{"compound": "amorphous indium zinc oxide with an atomic In:Zn ratio of 1:1", "system": "O atom (neighbours Zn at 1.96 Å (which has 4 O), Zn at 2.08 Å (4 O), In at 2.19 Å (6 O), In at 2.30 Å (4 O); 3.78 Å from the defect) at an O vacancy (charge +1; the missing O was bonded to 1 In and 2 Zn; nearest metals Zn at 1.8 Å, In at 2.0 Å, Zn at 2.3 Å, Zn at 3.4 Å and Zn at 3.5 Å)", "method": "HSE06 on r2SCAN geometries", "remark": "a learned potential made the glass; this form is never the stable one in HSE06", "atomic s spin population ρs in the PAW sphere [electrons]": 0.004, "p-projected spin density integrated over the atomic PAW sphere [electrons]": 0.052}
{"compound": "COH on the (211) surface of iridium", "method": "rev-vdW-DF2", "remark": "this method missed its lab check", "ΔEf (vs. CH4(g), H2O(g), H2(g)) [eV]": 0.67}
{"compound": "aqueous Si-O scission with the HF/H3O⁺ pair as the etchant (Si(OSiH3)2(OCH3)-OSiH3 cluster for SiO2)", "system": "microsolvated by 3 additional H2O, c(preassociated etchant) = 1 mol/L, associative path", "method": "ωB97M-V/SMD//B3LYP-D4", "remark": "this method missed its lab check; the change with temperature is unreliable", "overall free-energy barrier ΔG‡ (80 °C, largest climb from the reactants or any earlier minimum) [kJ/mol]": 73.1, "log10 of the per-bond transition state theory rate in s⁻¹ at 80 °C with 1 M preformed etchant complex": 2.1}
{"compound": "alpha-quartz silicon(IV) oxide", "space_group": "P3_221", "system": "Hf at the Si position complexed with an O vacancy (HfSi–VO), μ_tot(q = +2) = 0 μB, μ_tot(q = +1) = 1 μB, q = +1 in a metastable atomic configuration", "method": "r2SCAN", "remark": "it has rearranged away from the named sites; one charge is never the lowest (negative U); an unsure charge correction; this method missed its lab check", "(2+/+) double donor level above the valence band [eV]": 3.75, "(2+/+) double donor level below the conduction band [eV]": 2.86}
{"compound": "amorphous Al2O3 with 7.2 OH per nm²", "system": "reaction O-H* + MoCp2H2 → O-MoH2(C5H5)* + CpH (MoCp2H2 = bis(cyclopentadienyl)dihydridomolybdenum) at a full inhibitor layer of acetylacetone (enol) (bound by Hacac + OH* → C5H7O2* + H2O; 3.6 per nm²), less one molecule per cell,, 1.11 nm² cell, gas at 10 Pa", "method": "transition-state theory on rev-vdW-DF2//r2SCAN+rVV10", "remark": "not checked against measurements; an unconfirmed saddle; one patch of a glass that a learned potential made; the slab has a lower form; with estimated vibrations", "Arrhenius activation energy at 250 °C, relative to the adsorbed state [eV]": 2.48, "log10 of the first-order rate constant for reaction of the adsorbed species, in s⁻¹, at 250 °C": -11.6, "log10 of the reactive uptake coefficient at 250 °C": -25.5}
{"compound": "an isolated pair of neutral Mo and Xe atoms", "system": "lowest electronic state found, relative to the separate atoms", "method": "scalar-relativistic Hartree-Fock", "remark": "not checked against measurements", "interaction energy at a separation of 1.4 Å [eV]": 65.45, "interaction energy at a separation of 1.5 Å [eV]": 45.53, "interaction energy at a separation of 1.6 Å [eV]": 32.08, "interaction energy at a separation of 1.8 Å [eV]": 16.55, "interaction energy at a separation of 2 Å [eV]": 8.712, "interaction energy at a separation of 2.2 Å [eV]": 4.557}
{"compound": "antipolar orthorhombic Pbca ZrO2 with a scandium cation fraction of 6.25% and a compensating oxygen-vacancy concentration of 1.56% of O sites", "system": "Zr30Sc2O63 SQS supercell, one configuration, matched to the polar phase's (001) plane at +2% biaxial strain, own lowest-energy orientation", "method": "r2SCAN+rVV10", "mean Bader net atomic charge on scandium [e]": 2.12, "mean Bader net atomic charge on zirconium [e]": 2.69, "mean Bader net atomic charge on oxygen [e]": -1.35}
{"compound": "gas-phase reaction Hf(OH)(OMe)3 → Hf(OH)(OMe)2 + OMe", "method": "a collision-limit estimate on ωB97M(2)//PBE0-D3(BJ)", "remark": "not checked against measurements", "upper-limit estimate of log10(k∞ / s⁻¹) at T = 200 °C": -34.8, "upper-limit estimate of log10(k∞ / s⁻¹) at T = 300 °C": -25.4, "upper-limit estimate of log10(k∞ / s⁻¹) at T = 400 °C": -18.8}
{"compound": "V_In with 3 added H near the a-HfO2/a-In3GaZn2O8 interface", "system": "a-In3GaZn2O8 side of interface 1, d = 3.2 Å", "method": "HISS", "remark": "one site in one model; shallow levels aren't counted", "energetically favored charge state with the Fermi level at the top of the valence band of amorphous In3GaZn2O8 [e]": 2, "stable charge state with the Fermi level at the conduction band minimum of a-In3GaZn2O8 [e]": 0.00}
{"compound": "fcc iridium (100) surface beneath a thin melt-quenched layer of TiN", "system": "layer areal density 44 atoms/nm², average of 2 samples, 118 Å² in-plane cell", "method": "LAK + Boltzmann transport", "remark": "the same calculation in r2SCAN missed its lab check; a learned potential made the layer; so thin a layer can crystallize, which makes the result depend on the cell", "diffuse scattering fraction 1 - p (0 for specular scattering)": 0.687, "resistivity size-effect coefficient per surface, Δρ × t, thick-film limit [μΩ cm nm]": 5.16}
{"compound": "first activated complex formed as H3PO4 breaks the Si–N bond of Si(NH2)2F–NHSiH3 (a cluster mimicking silicon nitride) in aqueous medium", "system": "2 further explicit waters, etchant at 1 mol/L, associative path; at this point: Si-O forms", "method": "B3LYP-D4/C-PCM", "internuclear distance of the scissile Si–N bond to the leaving group [Å]": 1.687, "absolute value of the imaginary frequency [cm^-1]": 60, "Si···O distance for the bond being formed [Å]": 2.842, "angle between the forming bond and the leaving-group bond [degrees]": 78}
{"compound": "ClF3 adsorbed on fluorinated β-Ga2O3(010), with 2.9 terminal F and 8.7 bridging F per nm²", "system": "coverage 0.73 per nm², intact", "method": "r2SCAN+rVV10", "remark": "the surface is metastable, as it has a lower form", "sum of the net atomic Bader charges over the adsorbate [e]": 0.00, "shift in the local vacuum level above the surface upon adsorption [eV]": -0.39}
{"compound": "hydrogen-passivated Ge(100)-2×1 surface with one hydrogen atom on each dimer atom", "system": "etch step (*Ge)2(*GeH)GeH + HF(g) → (*Ge)(*GeH)GeHF + *GeH (HF breaking the Ge-Ge back bond), supercell cross-section 1.28 nm²", "method": "transition-state theory on HSE06-D3(BJ)//r2SCAN+rVV10", "remark": "r2SCAN+rVV10 missed its lab check on barriers", "log base 10 of the number of barrier crossings per second per open site from the gas at 25 °C and 1 Torr": -23.6, "log base 10 of the number of barrier crossings per second per open site from the gas at 250 °C and 1 Torr": -12.1, "log base 10 of the number of barrier crossings per second per open site from the gas at 600 °C and 1 Torr": -5.9, "log10 of the forward rate constant (s⁻¹) at 25 °C, starting from the adsorbed reactant": -17.5, "log10 of the forward rate constant (s⁻¹) at 250 °C, starting from the adsorbed reactant": -4.8}
{"compound": "step NbF5* + H* → NbF4* + HF* on NbSi2(10-12) with Si termination", "method": "harmonic transition-state theory on r2SCAN+rVV10//rev-vdW-DF2", "remark": "the same calculation in rev-vdW-DF2 missed its lab check on barriers; the saddle is only one stage's, and another may be higher; the barrier may be too low, as DFT didn't follow the whole path; DFT didn't follow the whole path", "log10 of the forward rate coefficient in s⁻¹ per surface site at 200 °C, for unit coverages of the reactants": -7.8, "log10 of the forward rate coefficient in s⁻¹ per surface site at 300 °C, for unit coverages of the reactants": -4.0, "log10 of the forward rate coefficient in s⁻¹ per surface site at 400 °C, for unit coverages of the reactants": -1.3, "base-10 logarithm of the per-site reverse rate constant in s⁻¹ at 300 °C and unit coverages": 3.1}
{"compound": "W", "space_group": "Im-3m", "system": "Zr on W's site at the top of the slip by 1/2[1-11] on (110)", "method": "r2SCAN", "remark": "not checked against measurements", "segregation energy at the site closest to the fault plane (negative = bound) [eV]": -0.362, "Δγ per 1% of sites (dilute random solution estimate) [mJ/m²]": -9.9}
{"compound": "Ir2Si", "space_group": "Pnma", "system": "r2SCAN-optimized geometry with lattice parameters b < a < c", "method": "LAK", "ballistic-limit conductance per cross-sectional area, current crossing the (111) plane [×10¹⁵ S/m²]": 0.431}
{"compound": "attack of HF2⁻(aq) that breaks the Sn–O bond of Sn(OH)3-OSi(OH)3 (a cluster representing tin silicate)", "system": "3 additional explicit water molecules, 1 M etchant, pathway in which the metal first binds the incoming group", "method": "PBE0-D3(BJ)/SMD//B3LYP-D4", "remark": "this method missed its lab check; includes the metal's uptake of water; the metal may hold too few waters; forms with a further bridge, which can be much lower, were left out", "complexation free energy at 25 °C (reactant complex minus separated reactants) [kJ/mol]": -44.7, "free energy of the Sn–F bond-forming transition state TS1 relative to the isolated reactants at 25 °C [kJ/mol]": -11.1, "free energy of intermediate 1 (bond not yet cleaved, new ligand other than water bound to the metal) at 25 °C with respect to the separated reactants [kJ/mol]": -71.4, "Gibbs free energy of TS2 (Sn–F bond formation) relative to the separated reactants at 25 °C [kJ/mol]": -26.9, "Gibbs free energy of the second intermediate (bond intact, new non-water ligand on the metal) relative to the separated reactants at 25 °C [kJ/mol]": -86.3, "G(TS3, 2 H transfers) − ΣG(isolated reactants) at 25 °C [kJ/mol]": -62.8}
{"compound": "amorphous In-Ga-Zn-O (In:Ga:Zn = 2:1:1)", "system": "Zn atom (bonded to 4 O at 1.89 to 2.02 Å), quenched structure 5, no defects", "method": "LAK on r2SCAN geometries", "remark": "such values missed their lab check; a learned potential made the glass", "⁶⁷Zn quadrupolar coupling constant C_Q [MHz]": 17.7}
{"compound": "unsupported 8-cation-layer (011) slab cleaved from ferroelectric o-HfO2 (Pca21)", "system": "polar c axis, 1 O replaced by N on the positive surface and 1 by F on the negative surface per 37 Å² cell", "method": "HSE06 on r2SCAN+rVV10 geometries", "remark": "not checked against measurements; the k-mesh can miss a band edge", "ionization energy I at the face with positive polarization charge [eV]": 6.53, "ionisation potential at the negatively polarised face [eV]": 6.68, "E_vac − E_CBM at the positive polar face [eV]": 1.47, "P− surface electron affinity [eV]": 1.62, "computed band gap (counting any surface states) [eV]": 5.0}
{"compound": "Nb at the W site of a free-standing 2H-phase Janus WSSe monolayer", "method": "r2SCAN+rVV10+SOC", "remark": "a carrier spreads over the cell; such values missed their lab check", "(0/-) acceptor level above the valence band [eV]": 0.40, "(0/-) acceptor level below the conduction band [eV]": 1.18, "defect level ε(0/-1) with respect to the vacuum level [eV]": -5.03}
{"compound": "amorphous In-Ga-Zn-O (In:Ga:Zn = 1:1:2)", "system": "Ga atom (bonded to 4 O; 3.37 Å from the defect) at interstitial H (charge +1; as a hydroxyl; nearest metals Ga at 2.5 Å, Zn at 2.6 Å, Zn at 2.6 Å, Ga at 2.7 Å and In at 2.7 Å)", "method": "r2SCAN", "remark": "such values missed their lab check; a learned potential made the glass", "⁷¹Ga quadrupolar coupling constant C_Q [MHz]": 7.4, "EFG asymmetry parameter η": 0.41}
{"compound": "Ru(0001), with a quarter layer of O in hcp hollows (2×2)", "system": "surface Ru atom (bonded to H, O and 9 Ru; 1.1 Å below the adsorbate-free surface's top heavy atom; one of 3 alike) beside reacted SiH(NMe2)3 (split into C6H18N3Si (on O) and H (on Ru)), coverage 0.99 per nm²", "method": "r2SCAN+rVV10", "remark": "other products may be lower", "internuclear distance of the ruthenium-hydrogen bond [Å]": 1.89, "internuclear distance of the ruthenium-oxygen bond [Å]": 2.01, "minimum Ru–Ru bond length [Å]": 2.57, "max. Ru-Ru bond distance [Å]": 2.83}
{"compound": "Cu substituting for Sc at the Σ5 (310)[001] symmetric tilt grain boundary in L1_2-Al3Sc", "system": "replacing scandium 1.3 Å from the grain-boundary plane, one solute atom for every 1.06 nm²", "method": "r2SCAN", "remark": "not checked against measurements", "energy change on moving the solute from a substitutional site in bulk Al3Sc to the segregation site [eV]": -0.79}
{"compound": "fluorite PtAl2(110) with one adsorbed Cl atom per cell", "system": "148 Å² surface cell", "method": "r2SCAN + Boltzmann transport", "remark": "this method missed its lab check on pure metals", "diffuse scattering fraction 1 - p (0 for specular scattering)": 0.459, "direction-averaged (ρ − ρ_bulk)·d per surface of a thick film [μΩ cm nm]": 6.67, "(ρ − ρ_bulk)·d per surface of a thick film, current parallel to [1-10] [μΩ cm nm]": 5.69, "(ρ − ρ_bulk)·d per surface of a thick film, current parallel to [001] [μΩ cm nm]": 7.64, "diffuse scattering cross-section per defect, σ_diff [Å²]": 14.0, "defect contribution to resistivity times film thickness, relative to the clean surface and normalized to 1 defect/nm² [μΩ cm nm]": 2.03}
{"compound": "Pca2₁ ZrO2 with 3.12% Ca on cation sites, compensated by vacancies on 1.56% of O sites", "system": "at zero stress, single quasirandom Zr31CaO63 supercell without domain walls, tensor axes: 1 long axis, 3 along P (P = 0 in fluorite)", "method": "PBEsol", "remark": "not checked against measurements", "e33 piezoelectric coefficient [C/m2]": -1.38, "e31 piezoelectric coefficient [C/m2]": -1.24, "e32 piezoelectric coefficient [C/m2]": -1.73, "e15 piezoelectric coefficient [C/m2]": -0.21, "e24 piezoelectric coefficient [C/m2]": 0.73}
{"compound": "clean (110) facet of Mo", "system": "bis(tert-butylimido)bis(dimethylamido)molybdenum adsorbed on a full inhibitor layer of trimethoxy(propyl)silane (bound by Si(nPr)(OMe)3 → SiC5H13O2* + CH2O* + ½ H2; 2.0 per nm²), 1.54 nm² surface unit cell, gas-phase pressure of 10 Pa", "method": "transition-state theory on optB88-vdW//r2SCAN+rVV10", "remark": "not checked against measurements; with estimated vibrations", "common logarithm of the fraction of sites occupied by the intact molecule at equilibrium at 250 °C, disregarding reactions": -5.6}
{"compound": "Si4O5N2 on Si(001)", "system": "Si dangling bond (backed by three Si, a model of the Pb1 centre) with B in place of the Si near the interface, 1.1 Å into the Si from interface 2", "method": "HSE06", "remark": "one site in one model", "net spin magnetic moment in charge state -1 [Bohr magnetons]": 1, "B–Si bond length, the shortest bond of the B atom, in charge state -1 [Å]": 1.977, "atomic charge of B in the intrinsic atomic orbital basis, charge state -1 [e]": -0.82, "largest local magnetic moment by Hirshfeld analysis, on B, charge state -1 [Bohr magnetons]": 0.42}
{"compound": "Ga0.75Sc0.25N:B (12.5 cat%), layered hexagonal structure with the layers fixed flat", "system": "zero stress, one Ga30Sc12B6N48 special quasirandom structure (SQS)", "method": "r2SCAN+rVV10", "effective coordination number of Ga": 3.6, "average bond distance of Ga to its bonded neighbors [Å]": 1.952, "effective coordination number of B": 2.7, "average bond distance of B to its bonded neighbors [Å]": 1.464, "effective coordination number of Sc": 4.3, "average bond distance of Sc to its bonded neighbors [Å]": 2.104}
{"compound": "hexagonal moly disilicide", "system": "Li interstitial defect (Li_i)", "method": "r2SCAN with HSE06 band edges + a hydrogenic model with r2SCAN's band mass", "remark": "an unsure finite-size correction; a lower state may be missing; this method missed its lab check", "(+/0) donor level above the valence band [eV]": 0.54, "(+/0) donor level below the conduction band [eV]": 0.00}
{"compound": "β-Si3N4(0001) (NH2: 6.0 nm⁻², NH: 6.0 nm⁻²)", "system": "band of the antisymmetric N-H stretch of NH2 bonded to Hf and Si (mixed with the N-H stretch of weakly hydrogen-bonded NH bonded to two Si; one mode per cell) at the reacting site after the step N-H* + Hf(NEtMe)4 → N-Hf(NEtMe)3* + HNEtMe, supercell cross-section 1.5 nm²", "method": "r2SCAN+rVV10", "remark": "not checked against measurements; the product may have lower forms", "infrared intensity I⊥ (per cell, field perpendicular to the surface plane) [km/mol]": 5.4}
{"compound": "wurtzite zinc monoxide", "space_group": "P6_3mc", "system": "C at the O position (CO), charge +1, spin 3/2, about C3v symmetry, nucleus: Zn with 4 O at 1.96 to 1.98 Å, 3.8 Å from the atom with the most spin, mean of 3 alike", "method": "HSE06", "remark": "this charge is never the stable one; the isotropic part lacks core polarization", "⁶⁷Zn HFC tensor eigenvalue of least magnitude [MHz]": -0.60, "intermediate-magnitude principal value of the ⁶⁷Zn hyperfine tensor [MHz]": -0.79, "principal component of A(⁶⁷Zn) with the largest absolute value [MHz]": -0.80}
{"compound": "InF(g) + e⁻ → In⁻(g) + F(g)", "method": "r2SCAN-D4//ωB97X-D3(BJ)", "remark": "not checked against measurements; an atom's spin-orbit lowering may be too small", "thermodynamic threshold (T = 0 K) [eV]": 4.94}